{"formula": "non-crystalline In–Ga–Zn oxide with [In]:[Ga]:[Zn] = 1:3:6", "case": "Zn atom (neighbours O at 1.88, 1.92, 2.00 and 2.00 Å; nearest metal Ga at 2.81 Å; 4.59 Å from the defect) at an O vacancy (charge +1; the missing O was bonded to 2 Ga and 1 Zn; nearest metals Ga at 1.6 Å, Ga at 1.8 Å, Zn at 2.5 Å, Ga at 3.4 Å and Zn at 3.5 Å)", "xc": "HSE06 on r2SCAN geometries", "remark": "a learned potential made the glass; this form is never the stable one in HSE06", "s-channel spin population in the atom's projector augmented-wave sphere [electrons]": 0.001, "p-orbital spin population in the atom's PAW sphere [electrons]": 0.002, "d spin density integrated over the atom's PAW sphere [electrons]": 0.002}
{"formula": "gas-phase dissociative electron attachment e⁻ + BMe(PH3) → B(PH3)⁻ + CH3", "xc": "ωB97M-V//ωB97X-D3(BJ)", "remark": "not checked against measurements; a ground state's spin is unsure", "minimum energy thermochemically required for the reaction at 0 K [eV]": 2.96}
{"formula": "InGaZnO4 quenched into the amorphous state at 270 K ps⁻¹", "case": "O atom (bonded to 1 In and 2 Ga; 3.01 Å from the defect) at an O vacancy holding one H (charge -1; as H on metal; the missing O was bonded to 1 In, 1 Ga and 2 Zn; nearest metals Ga at 1.9 Å, Zn at 2.4 Å, Zn at 2.5 Å, In at 2.9 Å and Ga at 3.4 Å)", "xc": "HSE06 on r2SCAN geometries", "remark": "such values missed their lab check; a learned potential made the glass; it may ionize in a larger cell; metals trap two of the electrons, and in HSE06 such forms are almost never as stable as charge +1", "¹⁷O C_Q [MHz]": 5.26}
{"formula": "polar Pca2₁ phase of ZrO2 with 9.38 cat.% Ca and compensating vacancies on 4.69% of O sites", "case": "zero stress, one Zr29Ca3O61 SQS supercell, best unconstrained minimum-energy path found for switching 32 f.u.", "xc": "DFT (LDA)", "remark": "not checked against measurements; the polar phase is strongly distorted", "polarization reversal barrier [meV per formula unit]": 68.3}
{"formula": "gaseous ReCl3⁻", "case": "sextet, anion of: rhenium trichloride", "xc": "PBE0-D3(BJ)//ωB97X-D3(BJ)", "remark": "a ground state's spin is unsure; the ion may have a lower form", "Eel(quartet) − Eel(sextet) [eV]": 0.20}
{"formula": "TS geometry for migration of atomic oxygen into Rh(111)", "case": "most weakly bound O adatom at a coverage of 10.6 atoms/nm² (6 per cell), the rest remaining adsorbed, between its most stable surface site and its most stable subsurface site within 2.15 Å of the surface", "xc": "rev-vdW-DF2", "remark": "the saddle leads to a state with a displaced host atom", "O height above the topmost atoms of the clean surface [Å]": 0.46, "distance from the oxygen atom to its nearest rhodium neighbor [Å]": 1.93, "r(O···O) to the closest other O in the layer [Å]": 2.59, "Bader charge on O [e]": -0.77}
{"formula": "gaseous OsI⁺", "case": "quintet, cation of: osmium monoiodide", "xc": "ωB97X-D3(BJ)", "Hirshfeld atomic charge of Os [e]": 0.69, "Hirshfeld atomic charge of I [e]": 0.32, "net Hirshfeld spin population at the Os site": 3.50, "net Hirshfeld spin population at the I site": 0.50}
{"formula": "monoclinic HfO2", "sg": "P21/c", "case": "F on O's site next to a vacancy of O, in its lowest form at each charge", "xc": "DFT (r2SCAN)", "remark": "the pair may not be bound; not checked against measurements", "algebraically smallest eigenvalue of Pij, the elastic dipole tensor, in the +3 charge state with EF at the valence-band edge (positive if the crystal expands) [eV]": -5.3, "intermediate principal value of the elastic dipole tensor (positive = expansive) for charge state +3, Fermi level at the VBM [eV]": 4.8, "highest principal component of the elastic dipole tensor, P_max (charge state +3, Fermi level at the valence band maximum, positive for expansion of the host) [eV]": 7.7}
{"formula": "isolated neutral Se–I atom pair", "case": "lowest electronic state found, relative to the separated-atom limit", "xc": "scalar-relativistic CCSD(T)", "remark": "not checked against measurements", "pair interaction energy at an interatomic distance of 1.4 Å [eV]": 43.39, "pair interaction energy at an interatomic distance of 1.5 Å [eV]": 28.40, "pair interaction energy at an interatomic distance of 1.6 Å [eV]": 18.01, "pair interaction energy at an interatomic distance of 1.8 Å [eV]": 6.033, "pair interaction energy at an interatomic distance of 2 Å [eV]": 0.696, "pair interaction energy at an interatomic distance of 2.2 Å [eV]": -1.424}
{"formula": "loss of one F atom from adsorbed AlHF2 to the Al/Rh-terminated RhAl(110) surface, leaving AlHF* and F*", "xc": "harmonic transition-state theory on RPBE//rev-vdW-DF2", "log10 of the rate constant of the forward reaction in s⁻¹ at 200 °C": 1.8, "log10 of the rate constant of the forward reaction in s⁻¹ at 300 °C": 3.8, "log10 of the rate constant of the forward reaction in s⁻¹ at 400 °C": 5.2, "log₁₀ of the surface reaction probability per collision from the gas phase at 300 °C": 0.0}
{"formula": "non-crystalline In–Ga–Zn oxide with [In]:[Ga]:[Zn] = 2:1:1", "case": "In atom (neighbours O at 2.03, 2.17, 2.18, 2.18 and 2.20 Å; nearest metal Zn at 2.77 Å; 2.17 Å from the defect) at an O vacancy (charge +1; the missing O was bonded to 1 In, 1 Ga and 1 Zn; nearest metals Zn at 1.7 Å, Ga at 2.0 Å, In at 2.2 Å, Ga at 2.8 Å and Zn at 3.5 Å)", "xc": "DFT (r2SCAN)", "remark": "not checked against measurements; a learned potential made the glass; it may ionize in a larger cell; this method's Ga and In couplings were 30 to 70% too small in two measured radicals; the isotropic part lacks core polarization; this form is never the stable one in HSE06", "isotropic hyperfine interaction with the indium-115 nucleus [MHz]": 471, "principal hyperfine parameter Aii of ¹¹⁵In (smallest in magnitude) [MHz]": 430, "principal hyperfine parameter Aii of ¹¹⁵In (second largest in magnitude) [MHz]": 432, "principal hyperfine parameter Aii of ¹¹⁵In (largest in magnitude) [MHz]": 550}
{"formula": "Ge(100)-2×1 surface saturated with H–Ge–Ge–OH dimers, all oriented the same way within a row", "case": "C atom (in C9H24HfN3; bonded to 2 H, N and C; one of 3 alike) of the adsorbed product of the step O-H* + Hf(NEtMe)4 → O-Hf(NEtMe)3* + HNEtMe, surface concentration Γ = 0.78 nm⁻²", "xc": "r2SCAN on r2SCAN+rVV10 geometries", "remark": "the product may have lower forms", "Bader atomic charge q(C) in the electronic ground state [e]": 0.43, "QTAIM charge of C in the presence of the core hole, including the hole's charge [e]": -0.71, "core-hole-induced increase in the adsorbate's Bader electron count (overestimates CT)": 0.11, "range of initial-state C 1s core-level shifts among like atoms (max − min) [eV]": 0.27}